Computed values

crystal, case, theory, remark, ¹¹⁵In hyperfine tensor average (Axx + Ayy + Azz)/3 [MHz], smallest-magnitude principal value of the ¹¹⁵In hyperfine tensor [MHz], ¹¹⁵In HFCC (intermediate-magnitude principal component) [MHz], strongest principal hyperfine coupling to the indium-115 nucleus [MHz]
amorphous InGaZnO4 with a low mass density of 4.75 g cm⁻³, "In atom (neighbours O at 2.06, 2.09, 2.18, 2.20 and 2.23 Å; nearest metal Zn at 2.95 Å; 6.76 Å from the defect) at an O vacancy holding one H (charge 0; as H on metal; the missing O was bonded to 1 In, 1 Ga and 1 Zn; nearest metals In at 1.7 Å, Zn at 2.2 Å, Zn at 3.2 Å, In at 3.4 Å and Ga at 3.4 Å)", LAK on r2SCAN geometries, not checked against measurements; a learned potential made the glass; the isotropic part lacks core polarization; this form is never the stable one in HSE06, 26.7, 26.5, 26.5, 27.0